Simulation summary

| crystal | space group | case | functional | remark | surface energy [J m⁻²] |
|---|---|---|---|---|---|
| (100) RbKMgH4 surface | I4mm | slab thickness = 4.1 Å | LDA | doubtful: it includes the strain energy of another functional's geometry | 0.43 |
| (110) La3IrAu surface | Cmcm | slab thickness = 11.9 Å | BEEF-vdW | doubtful: it includes the strain energy of another functional's geometry | 0.90 |
| (10-10) TiTa2Mo6 surface | P-31m | slab thickness = 13.3 Å | HSE12s | doubtful: it includes the strain energy of another functional's geometry | 3.10 |
| (0001) CaAu3Zn3 surface | P63/m | slab thickness = 10.5 Å | SevenNet-0 (machine-learned potential) | - | 0.60 |
| (10-10) Hf2Mn3Fe surface | P63/mmc | slab thickness = 12.5 Å | PBEsol | - | 2.84 |
| Pd3AuSn | C2/c | (001) surface, 4.6 Å film | PBEsol | - | 1.22 |
| (100) MgLaPd2Zn surface | I-4m2 | slab thickness = 8.0 Å | PET-OMat-S (machine-learned potential) | - | 0.89 |
| TiCu3 | P63/mmc | (10-10) surface, 9.2 Å film | PET-OMAD-S (machine-learned potential) | - | 1.65 |
| (110) ScHfN2 surface | P4/mmm | slab thickness = 9.0 Å | LDA | doubtful: it includes the strain energy of another functional's geometry | 1.88 |
| ZrP2O7 | Pnnm | (001) surface, 8.2 Å film | HSE06 | - | 1.33 |
| Pd8Al | I4/mmm | (001) surface, 7.7 Å film | r²SCAN | - | 1.75 |
| ScAgZn2 | Fm-3m | (110) surface, 13.5 Å film | HSE06 | doubtful: it includes the strain energy of another functional's geometry | 1.20 |
| (11-20) In3Cu2Co2Sb3 surface | P3m1 | slab thickness = 4.1 Å | LDA | doubtful: it includes the strain energy of another functional's geometry | 0.89 |
| (10-10) YCuPb surface | P63mc | slab thickness = 3.9 Å | r2SCAN+rVV10 | doubtful: it includes the strain energy of another functional's geometry | 1.39 |
| (100) AlB2P2As surface | I-4m2 | slab thickness = 3.4 Å | HSE12 | doubtful: it includes the strain energy of another functional's geometry | 0.80 |
| BaIrRhSi2 | I-4m2 | (100) surface, 8.2 Å film | r²SCAN | - | 1.44 |